4H-SiC(0001), with one H on each top Si atom, recoil ejection of C from the surface, kick 50° from the outward normal at a random open azimuth to the C atom, which has 4 C-Si bonds to the surface and lies 2.10 Å below the highest atom, 0.98 nm² cell at 0 K by r2SCAN (remark: Bader's method divides the host's own bonds unreliably) -> initial Bader charge of the C recoil atom -2.73 e, average net atomic charge (Bader) per Si atom bonded to it before the recoil is applied 2.70 e